Simulation summary

Within DFT-PBEsol, HfTiCN [R3m] is found to have a formation energy of -1.43 eV atom⁻¹.